DFT results

PET-OMat-S+D3(BJ) (machine-learned potential) run on Ca6SnO8 (Fm-3m, no. 225) finished: V/N = 14.4 Å³/atom